FeGaMnPt (Imm2) by r2SCAN meta-GGA => volume 14 Å³/atom
Ir2LaMg5 (Immm) by r2SCAN meta-GGA => width of hyperbolic range 0.00 eV, mean interband ε2 from 800 to 2500 nm 43
MnF3 (Pbam) by r2SCAN+U => effective density of valence states at 300 K 1.8e+20 per cm³, distance to the next valence band of its spin 0.46 eV, distance to the valence top of the other spin 2.34 eV
As4Cr3Fe (P2/m) by r2SCAN meta-GGA => elastic constant (C11) 157 GPa, elastic constant (C12) 63.6 GPa, elastic constant (C13) 71.5 GPa, elastic constant (C22) 158 GPa, elastic constant (C23) 73.3 GPa, elastic constant (C33) 165 GPa
Cs3AuF6 (P4/mnc) by HSE06 hybrid DFT => calculated least direct gap 3.37 eV, calculated band gap with spin-orbit coupling 3.39 eV, calculated least direct gap with spin-orbit coupling 3.45 eV
Y4RuCu2In (R-3m), 99Ru Mössbauer spectrum by r2SCAN meta-GGA => isomer shift against Ru metal (Ru) 0.15 mm/s, quadrupole coupling (Ru) 0.35 mm/s, field gradient Vzz (Ru) 4.54 ×10²¹ V/m², field gradient's asymmetry (Ru) 0.00
szaibelyite (B2H2Mg2O6) by r2SCAN meta-GGA => calculated least direct gap 6.34 eV
Ba2BiCa2OSb (I4mm) by r2SCAN+rVV10 => electron effective mass 0.20 m_e
V2Co2Zn (P4/mbm) by r2SCAN meta-GGA => nearest neighbours (V–Co) 2.35 Å, nearest neighbours (Co–Zn) 2.61 Å
Fe6TiV5 (Cmmm) by r2SCAN meta-GGA => volume 13 Å³/atom
Au2Cs2Hg (C2/c) by r2SCAN meta-GGA => field gradient Vzz (Cs) 6.09 ×10²¹ V/m², field gradient's asymmetry (Cs) 0.75, quadrupole coupling size (Cs) 0.505 MHz, highest NQR line (Cs) 0.102 MHz
CdSeTeZn (I212121) by r2SCAN+rVV10 => elastic constant (C44) 26.6 GPa, elastic constant (C55) 26.9 GPa, elastic constant (C66) 27.6 GPa